DFT results

Pb2(C2O4)Cl2 (space group C2/m) was studied in r2SCAN, where its Pb a-axis RMS displacement at 298 K equals 0.130 Å, its root mean square displacement (RMSD) of Pb along the crystallographic b axis at 298 K equals 0.127 Å, its r.m.s. amplitude of thermal vibration of Pb along the c-axis at T = 298 K equals 0.126 Å, its C a-axis RMS displacement at 298 K equals 0.109 Å, its root mean square displacement (RMSD) of C along the crystallographic b axis at 298 K equals 0.103 Å and its r.m.s. amplitude of thermal vibration of C along the c-axis at T = 298 K equals 0.101 Å.

Within r2SCAN, SrNiC2 (space group Amm2) is found to have a Sr a-axis RMS displacement at 298 K of 0.074 Å, a root mean square displacement (RMSD) of Sr along the crystallographic b axis at 298 K of 0.078 Å, a r.m.s. amplitude of thermal vibration of Sr along the c-axis at T = 298 K of 0.075 Å, a Ni a-axis RMS displacement at 298 K of 0.080 Å, a root mean square displacement (RMSD) of Ni along the crystallographic b axis at 298 K of 0.064 Å and a r.m.s. amplitude of thermal vibration of Ni along the c-axis at T = 298 K of 0.066 Å.

Within r2SCAN+U, La2CoMnO6 (space group R-3) is found to have a r.m.s. amplitude of thermal vibration of O along the c-axis at T = 298 K of 0.102 Å and an rms thermal displacement of O atoms normal to the c axis at 298 K of 0.089 Å.

Within r2SCAN, In2S3 (space group R-3) is found to have a r.m.s. amplitude of thermal vibration of In along the c-axis at T = 298 K of 0.114 Å, an rms thermal displacement of In atoms normal to the c axis at 298 K of 0.098 Å, a r.m.s. amplitude of thermal vibration of S along the c-axis at T = 298 K of 0.108 Å and an rms thermal displacement of S atoms normal to the c axis at 298 K of 0.095 Å.

IrSiTe (space group P21/c) was studied in r2SCAN, where its Te a-axis RMS displacement at 298 K equals 0.060 Å, its root mean square displacement (RMSD) of Te along the crystallographic b axis at 298 K equals 0.058 Å and its r.m.s. amplitude of thermal vibration of Te along the c-axis at T = 298 K equals 0.060 Å.

Within r2SCAN+rVV10, Cs3Sr2USe6 (space group C2/m) is found to have a U a-axis RMS displacement at 298 K of 0.088 Å, a root mean square displacement (RMSD) of U along the crystallographic b axis at 298 K of 0.087 Å, a r.m.s. amplitude of thermal vibration of U along the c-axis at T = 298 K of 0.093 Å, a Se a-axis RMS displacement at 298 K of 0.111 Å, a root mean square displacement (RMSD) of Se along the crystallographic b axis at 298 K of 0.111 Å and a r.m.s. amplitude of thermal vibration of Se along the c-axis at T = 298 K of 0.111 Å.

kesterite Cu2MgSnSe4 was studied in r2SCAN, where its r.m.s. amplitude of thermal vibration of Cu along the c-axis at T = 298 K equals 0.135 Å, its rms thermal displacement of Cu atoms normal to the c axis at 298 K equals 0.141 Å, its r.m.s. amplitude of thermal vibration of Mg along the c-axis at T = 298 K equals 0.120 Å, its rms thermal displacement of Mg atoms normal to the c axis at 298 K equals 0.122 Å, its r.m.s. amplitude of thermal vibration of Sn along the c-axis at T = 298 K equals 0.102 Å and its rms thermal displacement of Sn atoms normal to the c axis at 298 K equals 0.102 Å.

Within r2SCAN+rVV10, MgIn4SnSe8 (space group R3m) is found to have a r.m.s. amplitude of thermal vibration of Mg along the c-axis at T = 298 K of 0.138 Å, an rms thermal displacement of Mg atoms normal to the c axis at 298 K of 0.123 Å, a r.m.s. amplitude of thermal vibration of In along the c-axis at T = 298 K of 0.158 Å, an rms thermal displacement of In atoms normal to the c axis at 298 K of 0.125 Å, a r.m.s. amplitude of thermal vibration of Sn along the c-axis at T = 298 K of 0.128 Å and an rms thermal displacement of Sn atoms normal to the c axis at 298 K of 0.161 Å.

Within r2SCAN+U, Ca2CrSbO6 (space group P21/c) is found to have a Sb a-axis RMS displacement at 298 K of 0.050 Å, a root mean square displacement (RMSD) of Sb along the crystallographic b axis at 298 K of 0.049 Å, a r.m.s. amplitude of thermal vibration of Sb along the c-axis at T = 298 K of 0.050 Å, an O a-axis RMS displacement at 298 K of 0.075 Å, a root mean square displacement (RMSD) of O along the crystallographic b axis at 298 K of 0.077 Å and a r.m.s. amplitude of thermal vibration of O along the c-axis at T = 298 K of 0.077 Å.

Cu3TaTe3Se (space group R3m) was studied in r2SCAN+rVV10, where its r.m.s. amplitude of thermal vibration of Cu along the c-axis at T = 298 K equals 0.120 Å, its rms thermal displacement of Cu atoms normal to the c axis at 298 K equals 0.115 Å, its r.m.s. amplitude of thermal vibration of Ta along the c-axis at T = 298 K equals 0.086 Å, its rms thermal displacement of Ta atoms normal to the c axis at 298 K equals 0.082 Å, its r.m.s. amplitude of thermal vibration of Te along the c-axis at T = 298 K equals 0.107 Å and its rms thermal displacement of Te atoms normal to the c axis at 298 K equals 0.098 Å.

KFeBr3 (space group Pnma) was studied in r2SCAN+U+rVV10, where its K a-axis RMS displacement at 298 K equals 0.170 Å, its root mean square displacement (RMSD) of K along the crystallographic b axis at 298 K equals 0.142 Å, its r.m.s. amplitude of thermal vibration of K along the c-axis at T = 298 K equals 0.151 Å, its Fe a-axis RMS displacement at 298 K equals 0.130 Å, its root mean square displacement (RMSD) of Fe along the crystallographic b axis at 298 K equals 0.117 Å and its r.m.s. amplitude of thermal vibration of Fe along the c-axis at T = 298 K equals 0.126 Å.

Ca2AlSbO6 (space group P21/c) was studied in r2SCAN, where its Sb a-axis RMS displacement at 298 K equals 0.049 Å, its root mean square displacement (RMSD) of Sb along the crystallographic b axis at 298 K equals 0.048 Å, its r.m.s. amplitude of thermal vibration of Sb along the c-axis at T = 298 K equals 0.049 Å, its O a-axis RMS displacement at 298 K equals 0.073 Å, its root mean square displacement (RMSD) of O along the crystallographic b axis at 298 K equals 0.076 Å and its r.m.s. amplitude of thermal vibration of O along the c-axis at T = 298 K equals 0.074 Å.

Within r2SCAN, Li5ReO6 (space group C2/m) is found to have an O a-axis RMS displacement at 298 K of 0.077 Å, a root mean square displacement (RMSD) of O along the crystallographic b axis at 298 K of 0.076 Å and a r.m.s. amplitude of thermal vibration of O along the c-axis at T = 298 K of 0.078 Å.

Within r2SCAN, TaCo2B4 (space group Immm) is found to have a B a-axis RMS displacement at 298 K of 0.058 Å, a root mean square displacement (RMSD) of B along the crystallographic b axis at 298 K of 0.064 Å and a r.m.s. amplitude of thermal vibration of B along the c-axis at T = 298 K of 0.059 Å.

Pb2Cu(OH)4Cl2 (space group P4mm) was studied in r2SCAN+rVV10, where its r.m.s. amplitude of thermal vibration of H along the c-axis at T = 298 K equals 0.175 Å, its rms thermal displacement of H atoms normal to the c axis at 298 K equals 0.180 Å, its r.m.s. amplitude of thermal vibration of Cl along the c-axis at T = 298 K equals 0.125 Å and its rms thermal displacement of Cl atoms normal to the c axis at 298 K equals 0.145 Å.

Within r2SCAN, Sr2Pd2In (space group C2/c) is found to have a Sr a-axis RMS displacement at 298 K of 0.108 Å, a root mean square displacement (RMSD) of Sr along the crystallographic b axis at 298 K of 0.107 Å, a r.m.s. amplitude of thermal vibration of Sr along the c-axis at T = 298 K of 0.114 Å, a Pd a-axis RMS displacement at 298 K of 0.115 Å, a root mean square displacement (RMSD) of Pd along the crystallographic b axis at 298 K of 0.113 Å and a r.m.s. amplitude of thermal vibration of Pd along the c-axis at T = 298 K of 0.104 Å.